Computed values

PET-MAD-S 1.6 (machine-learned potential) gives the (110) surface of TiNbC2 (P4/mmm) (8.8 Å film) a surface energy γ of 1.68 J/m^2.
HSE06 predicts that the (001) surface of diyttrium carbide (Fd3̄m) (5.1 Å film) has a valence band maximum below the vacuum level of 2.92 eV.
rSCAN gives Cs2NaScH6 (Fm-3m) a reciprocal of the direction-averaged inverse hole effective mass of 1.698 m_0.
SevenNet-l3i5 (machine-learned potential) predicts that neutral v_Al (4-fold site) in CePtAl₄Ge₂ (cerium platinum aluminum germanide) (R3̄m) (32-atom cell, from the pure elements) has a formation enthalpy of 1.46 eV.